First-principles data

Q: What does r2SCAN with HSE06 band edges give for S replacing O in DyI3O9 in P21/c (on the 4e position, fractional coordinates 0.37, 0.66, 0.05) (remark: further charges may be stable; 4f levels left out)?
A: The trap level E_t − E_v (+4/+2) is 1.36 eV, the trap depth E_c − E_t (+4/+2) is 3.54 eV, the trap level E_t − E_v (+2/0) is 1.57 eV and the trap depth E_c − E_t (+2/0) is 3.33 eV.

Q: What does HSE06 give for Mg replacing Ga in GaLaOS2 in Pbcm (remark: further charges may be stable)?
A: The trap level E_t − E_v (0/−1) is 0.44 eV and the trap depth E_c − E_t (0/−1) is 2.60 eV.